Simulation summary

- elementary step AlCl₂I* + * → AlClI* + Cl* on Al₃Ti(110) with Al termination: harmonic transition-state theory on rev-vdW-DF2 (remark: this method missed its lab check on barriers) log10(kf/s⁻¹) at 200 °C 10.7, log10(kf/s⁻¹) at 300 °C 11.0, log10(kf/s⁻¹) at 400 °C 11.3, log10 kb (s⁻¹ per site, unit coverages) at 300 °C 11.9, log10 of the reaction probability per gas-surface collision at 300 °C 0.0
- initially bare α-Al2O3(0001), after adsorbing 15.3 HCl per nm², reaction HCl(g) → HCl(surface, split or whole), 1.37 nm² cell: HSE06//r2SCAN+rVV10 (remark: not checked against measurements; a rebuilt layer, which a real surface needn't reach) mean ΔE_rxn from zero up to this coverage -0.51 eV, average reaction energy from 10.2 per nm² to this coverage 0.54 eV
- In₂O₃ bulk in Ia-3, etch reaction 1/2 In2O3(s) + 3 HCl(g) + PEt3(g) → InCl3(PEt3)(g) + 1.5 H2O(g): rev-vdW-DF2//r2SCAN+rVV10 (remark: only r2SCAN+rVV10 has a lab check's verdict; the last uptake includes an O atom's return to its site) overall energy of reaction per atom etched -1.90 eV
- (001)Si/Si₄O₅N₂ structure, interstitial H (charge 0; spin moment 1 μB; 0.4 Å into the Si from the interface; nearest its centre are H at 0.0 Å, Si at 1.5 Å and Si at 2.2 Å) in a stack: PBEsol on HSE06 geometries (remark: atoms' shifts narrowly missed their lab check; one small model of the interface) defect-induced Si 2p BE shift in the initial-state approximation (one atom, 3.9 Å from the defect center) 0.14 eV, defect-induced O 1s BE shift in the initial-state approximation (one atom, 3.9 Å from the defect center) 0.03 eV
- biaxially strained (+3.0%) clean Si(001)-(2×1), reaction As (adatom) + Si (top layer) → As (top layer) + Si (adatom) (an adatom's exchange into the top layer), lateral cell area of 2.51 nm²: transition-state theory on RPBE//r2SCAN+rVV10 (remark: not checked against measurements; a bare dimer is flat rather than buckled in some state; a structure isn't fully relaxed; its electronic state is in doubt; on this stretched face a flat dimer may be lower) common logarithm of the reaction rate constant over the barrier (s⁻¹) at T = 400 °C 4.3, common logarithm of the reaction rate constant over the barrier (s⁻¹) at T = 600 °C 6.4, common logarithm of the reaction rate constant over the barrier (s⁻¹) at T = 800 °C 7.6, common logarithm of the reaction rate constant over the barrier (s⁻¹) at T = 1000 °C 8.5
- amorphous HfO₂ with 6.7×10¹⁴ OH/cm², reaction MoO2Cl2 → MoO2Cl* + Cl* at a full inhibitor layer of butanethiol (bound by BuSH + OH* → C4H9S* + H2O; 3.3 per nm²), lateral cell area 1.19 nm², under 10 Pa of gas: transition-state theory on HSE06-D3(BJ)//r2SCAN+rVV10 (remark: not checked against measurements; from a constrained structure, not a true saddle; one patch of a glass that a learned potential made; the product can fall back, so it assumes a further step that takes 1 s; with estimated vibrations) log10(r_net / s⁻¹) per site at 250 °C, competing reactions neglected -5.8, log10(r_net / s⁻¹) per site at 400 °C, competing reactions neglected -7.6, log10(r_net / s⁻¹) per site at 550 °C, competing reactions neglected -8.7
- SiClOC(CH₃)(CHC(CH₃)(O))* → SiOC(CH₃)(CHC(CH₃)(O))* + Cl* on Si-terminated NiSi₂(111): rev-vdW-DF2 (remark: not checked against measurements) ΔrE for separately adsorbed species -0.04 eV
- atomic H on OH/H₂O-covered AlN(0001) (OH on 75% and H₂O on 25% of top Al atoms), adsorbate loading of 1.00 per nm²: r2SCAN+rVV10 (remark: the program warned about an electronic state; a self-trapped state could be lower; the gap nearly closes, so it's sensitive to the cell and method; the slab has an unscreened polarization field; the surface is metastable, as it has a lower form; a bond of the surface opens) net QTAIM charge of the adsorbate 0.58 e, E_vac(after adsorption) − E_vac(before adsorption) -3.24 eV, absolute Hirshfeld spin moment of the adsorbate 0.01 μ_B
- non-crystalline In-Ga oxide of metal composition In:Ga = 1:5, In atom (with a share of the trapped electrons; neighbours O at 2.11, 2.17, 2.28, 2.28 and 2.46 Å; nearest metal Ga at 2.81 Å; 2.15 Å from the defect) at an O vacancy (charge 0; the missing O was bonded to 1 In and 3 Ga; nearest metals Ga at 1.3 Å, In at 2.2 Å, Ga at 2.4 Å, Ga at 3.0 Å and In at 3.5 Å): DFT (r2SCAN) (remark: not checked against measurements; a learned potential made the glass; with the core hole its sign may differ) initial-state In 1s core-level binding energy shift relative to the In average in the defect-free film 0.07 eV, In 1s BE shift (initial state only, same atom, defective minus pristine) -0.14 eV
- monoclinic HfO2(010) between TiN(001) electrodes with 3.7 more O per nm², O atom (bonded to 3 Hf at 2.00 to 2.18 Å; 4.3 Å into the monoclinic HfO2(010) from the electrode's outer plane) in a stack: PBEsol ΔSCF on r2SCAN geometries (remark: atoms' shifts narrowly missed their lab check; one small model of the interface; the oxide's binding energies are probably too high) oxygen 1s photoelectron binding energy Eb below the Fermi level, calibrated to one experimental reference line 530.62 eV
- first transition state in the aqueous cleavage of the Sn-O bond of Sn(OH)3-OGa(OH)2(H2O) (a cluster model of an oxide of In, Ga, Zn or Sn, such as IGZO or ITO) by H2O2 (keeping its O-O bond), 3 further explicit waters, etchant at 1 mol/L, a path on which the metal first binds the new group; at this point: Sn-O forms: B3LYP-D4/C-PCM r(Sn–O_leaving) 1.949 angstrom, imaginary-mode frequency νi (magnitude) 91 1/cm, Sn···O distance for the bond being formed 3.116 angstrom, angle between the forming bond and the leaving-group bond 83 deg
- ordered Hf₀.₅Zr₀.₅O₂ in Pc, #7, Al incorporated on the Hf sublattice, polar orthorhombic phase, Hf and Zr in alternate (001) planes, charge 0, spin 1/2, about C1 symmetry, nucleus: O with 1 Hf at 2.02 Å and 2 Zr at 2.02 to 2.12 Å, 2.81 Å from the atom with the most spin: hybrid DFT (HSE06) (remark: a lower, rearranged state exists) ¹⁷O isotropic hyperfine coupling constant -3.36 MHz, anisotropic ¹⁷O hyperfine coupling constant b (A∥ = a + 2b) -2.90 MHz, nuclear quadrupole coupling constant of ¹⁷O -1.02 MHz, η_EFG 0.75, atomic spin population (Voronoi partitioning) 0.014 electrons, net s-electron spin within the atom's projector augmented-wave sphere 0.001 electrons
- Mo(NMe2)4 adsorbed on bare Mo(110), not dissociated, surface concentration 0.89E14 cm-2: r2SCAN+rVV10 (remark: partly dissociated, with a bond stretched by over 18%) net QTAIM charge of the adsorbate -1.08 e, adsorption-induced work function change -1.79 eV
- aqueous Si-O bond rupture in the Si(NHSiH₃)(OSiH₃)(OH)-OSiH₃ cluster model of Si oxynitride with HF as the etching species, plus 3 explicit H2O, etchant conc. 1 M, proceeding associatively: PBE0-D3(BJ)/SMD//B3LYP-D4 (remark: this method missed its lab check; the change with temperature is unreliable) common logarithm of the transition-state theory (TST) rate per bond per second in 1 molar etchant at 80 °C 2.8
- layered hexagonal AlN doped with 8.33 cat% Sc, held flat, 0% biaxial strain relative to the wurtzite phase's (0001) plane, one Al₄₄Sc₄N₄₈ SQS cell: DFT (r2SCAN) (remark: not checked against measurements) a-axis lattice constant 3.145 angstrom, c-axis lattice constant 4.432 angstrom
- CH adlayer on the Mo/Si-terminated (110) surface of tetragonal MoSi₂, lateral cell area: 1.25 nm²: optB88-vdW//rev-vdW-DF2 (remark: not checked against measurements; the surface itself rearranges; may be far too high, as forms that rebuild the surface were set aside) average formation energy per adsorbate at a coverage of 9.6 nm⁻², relative to gas-phase CH₄ and H₂ 1.58 eV
- surface reaction CH₂C(O)CC(CH)O_ads → CH₂C(O)CCO_ads + CH_ads over Ir(211): RPBE//rev-vdW-DF2 (remark: not checked against measurements) ΔrE for separately adsorbed species -0.26 eV
- bare (100) face of W, one impact of a neutral 15 eV He atom, incident along the normal, on a line that passes 1.87 Å from W at the top and 0.60 Å from W 1.5 Å below the top, slab at 0 K, at the moment of the greatest force on the projectile: DFT (r2SCAN) (remark: not checked against measurements; one trajectory, not a mean) potential energy referenced to the undisturbed surface and a distant projectile 11.39 eV
- interstitial Sb solute atom in hydrogenated amorphous silicon carbonitride SiCN:H (39% H), charge: 0, configurational average over supercells: HSE06 on r2SCAN geometries (remark: not checked against measurements; the glass is a bond-switching model; charge or spin leaves the guest in some cells) migration barrier over 10 Å from the lowest-energy site 2.78 eV
- sinoite (disilicon dinitride oxide), Zn incorporated on the Si sublattice, ground-state structure at each charge state q: HSEsol (remark: not checked against measurements) (0/−) charge transition level above the VBM 1.17 eV, pressure coefficient of the energy separation from the VBM up to the (0/-1) level 18 meV/GPa, pressure coefficient of the energy separation from the (0/-1) level up to the CBM 41 meV/GPa
- reaction AlF₃(C₂H₄)(g) + e⁻ → AlF₃⁻(g) + C₂H₄⁺(g) + e⁻: CCSD(T)//ωB97X-D3(BJ) (remark: not checked against measurements) thermochemical onset at 0 K 10.20 eV
- metal-insulator-metal stack (monoclinic HfO₂(010), Mo(110) electrodes, O excess of 5.6 atoms/nm²), O atom (bonded to 3 Hf at 2.03 to 2.15 Å; 3.9 Å into the monoclinic HfO2(010) from the electrode's outer plane) in a stack: PBEsol ΔSCF on r2SCAN geometries (remark: atoms' shifts narrowly missed their lab check; one small model of the interface; the oxide's binding energies are probably too high) oxygen 1s photoelectron binding energy Eb below the Fermi level, calibrated to one experimental reference line 530.80 eV
- gallium-doped Hf₀.₅Zr₀.₅O₂, monoclinic P21/c polymorph, 12.5% cation-site substitution, 3.12% of O sites vacant as compensation, zero external stress, random alloy modelled by one Hf₁₄Zr₁₄Ga₄O₆₂ SQS: r2SCAN+rVV10 density 7.643 g/cc, effective frequency of the polar phonons 344 1/cm
- pseudomorphic V on Re(0001), 1 monolayer: r2SCAN+rVV10 work function (WF) 4.59 eV, shortest interfacial bond length to substrate Re 2.43 angstrom, net Bader charge per atom of the first layer 0.39 e, absolute value of the Hirshfeld-projected spin moment per atom, top layer 0.31 μ_B, d-band center of the top layer relative to the Fermi level 0.50 eV
- Rh(111) (clean surface), C atom (in C2H5; bonded to 2 H and C, and to 2 Rh of the surface; one of 2 alike) of reacted GaEt3 (split into C2H5Ga (on Rh) and 2 × C2H5 (on Rh)), coverage = 1.01/nm2: r2SCAN on r2SCAN+rVV10 geometries (remark: other products may be lower) C Bader charge (ground state) -0.21 e, QTAIM charge of C in the presence of the core hole, including the hole's charge -1.04 e, ΔN_Bader of the adsorbate (core-hole state minus ground state, overestimates charge transfer) 0.81, highest minus lowest initial-state C 1s core-level shift (CLS) among like atoms 0.13 eV
- BF3 adsorbed on hydroxylated bixbyite Y2O3(111), with 3.1 bridging OH per nm², coverage 0.52 per nm², intact: r2SCAN+rVV10 (remark: not checked against measurements) adsorption energy, defined as E(adsorbate/surface) − E(surface) − E(free adsorbate) -3.10 eV
- h-BN in P63/mmc, As on N's site: r2SCAN+rVV10 Bader charge on As for defect charge state q = 0 -0.37 e, Bader charge on As for defect charge state q = -1 -0.41 e
- anatase (titanium dioxide), Cu incorporated on the Ti sublattice, charge +2, spin 5/2, about Cs symmetry, nucleus: Cu with 6 O at 1.93 to 2.01 Å, part of the defect and with the most spin: DD-PBE0 on HSE06 geometries (remark: not checked against measurements; a lower, rearranged state exists) ⁶³Cu NQCC (eQV_zz/h) -7.81 MHz
- N occupying the oxygen site in a-InGaZnO₄, O site originally coordinated by two Ga (1.88, 1.96 Å), one Zn (2.08 Å) and one In (2.28 Å): DD-PBE0 (remark: a learned potential made the glass; not checked against measurements, and a related check on crystals missed; a single hole may be bound too weakly; one site in one model) correlation energy U -0.78 eV
- Si dangling bond (backed by two O and one Si) with added H near the interface of SiO2 on Si(001) (model 2), within non-crystalline SiO₂, 0.9 Å from interface no. 1: hybrid DFT (HSE06) (remark: one site in one model; shallow levels aren't counted; a lower structure may be missing) charge state stable for all Fermi levels in the Si band gap 0.00 e
- amorphous Si₃N₄ with surface densities of 4.3 NH₂ and 4.3 NH per nm², MoO2Cl2 adsorbed on a full inhibitor layer of HCOOH (bound by HCOOH + NH2* → CHO2* + NH3; 4.3 per nm²), slab cell with a surface area of 1.16 nm²: transition-state theory on optB88-vdW//r2SCAN+rVV10 (remark: not checked against measurements; one patch of a glass that a learned potential made; the slab has a lower form; with estimated vibrations) Ea(molecular desorption, 400 °C) in the Arrhenius rate law 0.81 eV, log10(k_des/s⁻¹) for molecular desorption at 250 °C 9.5, log10(k_des/s⁻¹) for molecular desorption at 400 °C 11.3, log10(k_des/s⁻¹) for molecular desorption at 550 °C 12.3
- unmodified copper (100), ordered monolayer of the thiol C18H38S (R-SH → RS* + ½ H2, R = octadecyl): BEEF-vdW on rev-vdW-DF2 geometries (remark: not checked against measurements; without the metal adatoms that real thiolates bind; a small difference, which magnifies errors) differential reaction energy per molecule from 3.94 to 4.51 molecules/nm² (negative = favorable) -3.2 eV, differential reaction energy per molecule from 4.51 to 5.26 molecules/nm² (negative = favorable) 0.0 eV